Q: What does r2SCAN give for interfacial diffusion of B along the N-terminated Cu(111)–TiN(111) coincidence boundary (commensurate 4:3 interface supercell, rotated 30°, TiN strained -2.4%/-2.4%) (remark: this method missed its lab check; an idealized interface)?
A: The migration barrier of the interstitial B (along [-101]) is 1.00 eV and the migration barrier of the interstitial B (along [1-21]) is 1.00 eV.